orthorhombic Mg2Zn2SSe2Te (space group Fmm2, No. 42), superlattice with 1/1 periodicity | GGA-PBE | computed electronic band gap: 1.68 eV
cubic Mo3Ir (space group Pm-3n, No. 223) | r²SCAN | cell parameter a: 4.973 angstrom | ρ: 12.96 g cm⁻³ | average nearest-neighbor distance ⟨d_NN⟩: 2.560 angstrom | average distance between Ir and its 12 nearest neighbours: 2.780 angstrom; vs lab value: a = 4.973 Å (Cr3Si type (A15))
NiClBr, sheet, two layers, parallel, Cl over Ni | LDA | net magnetization: 0.67 μB per atom
orthorhombic Hf2SiGeO8 (space group Cmmm, No. 65), superlattice with 2/2 periodicity | SevenNet-l3i5 (machine-learned potential) | volume: 10.8 Å3/atom
monoclinic Pd2SnPtTe4 (space group Pm, No. 6), superlattice with 1/1 periodicity | LDA | DOS near E_F (about ±0.4 eV): 0.516 states/eV per atom
orthorhombic Al3Ga3P2As4 (space group Pmn21, No. 31), superlattice with 2/2 periodicity | GGA-PBE | average distance between Ga and its 4 nearest neighbours: 2.455 angstrom
Ag2TaNbO6 (space group R32), 2 + 2 superlattice | PBE0@PBE | computed electronic band gap: 4.21 eV
trigonal MgHgTe2 (space group P3m1, No. 156) | GGA-PBE | hole eff. mass (directional harmonic avg.): 0.153 m₀
PbGeSn2S2Se2 (space group P4/mmm), 2 + 2 superlattice | GGA-PBE | volume: 26.1 Å3/atom
MgSiS3, nanosheet, 2L, θ = 180°, S atop S | r²SCAN (remark: doubtful) | work function Φ: 4.98 eV
orthorhombic Ti2HfSiS8 (space group Pmma, No. 51), superlattice with 2/2 periodicity | GGA-PBEsol | enthalpy of formation: -1.08 eV/atom
trigonal CdZn3S2Te2 (space group P3m1, No. 156) | optB86b-vdW | volume: 25.5 Å3/atom
cubic Cs2CdPbBr6 (space group Fm-3m, No. 225) | GGA-PBEsol | enthalpy of formation: -1.39 eV/atom
VPO3, nanosheet, two stacked monolayers, same orientation, oxygen above deeper-lying oxygen | HSE (remark: doubtful: it includes the strain energy of another functional's geometry) | interlayer binding energy of the bilayer: 4.377 J/m^2
InGaSeTe, nanosheet, double layer, 180° relative rotation, Te facing a hollow of the other layer | r2SCAN+D3(BJ) (remark: doubtful) | electron affinity χ: 4.43 eV
WSSe, nanosheet, 2L, parallel, top-layer Se over bottom-layer W | HSE06@PBE | computed electronic band gap: 1.48 eV